Computed values

Sc4HfAl2(10-11) (R-3m, #166), film 12.3 angstroms in thickness
functional: HSE06
electron work function: 3.35 eV